First-principles data

Al2O3 layer on the (110) surface of In0.5Ga0.5As, As atom (bonded to 2 Ga at 2.42 to 2.49 Å and 1 In at 2.56 Å; 0.8 Å into the In0.5Ga0.5As from the interface) in a stack by r2SCAN ΔSCF on HSE06 geometries (remark: atoms' shifts narrowly missed their lab check; one small model of the interface; the alloy is an ordered stand-in) → As 3d binding energy shift relative to the average inside the In0.5Ga0.5As layer -0.50 eV
zinc-blende GaAs (F-43m), arsenic antisite on the gallium site adjacent to interstitial hydrogen, charge -1, atom: As with 3 Ga at 2.41 Å and 1 As at 2.96 Å, 3.0 Å from the defect by PBEsol ΔSCF on r2SCAN geometries (remark: such values missed their lab check; one k-point can split like atoms by about 0.3 eV) → As 3d binding energy shift with respect to the pristine bulk -0.80 eV